| crystal | symmetry | functional | real part of the dielectric constant at a wavelength of 633 nm | Im(ε) at 633 nm |
|---|---|---|---|---|
| monoclinic yttrium platinum silicide YPtSi3 | P2/m | DFT-r2SCAN | 5.6 | 16 |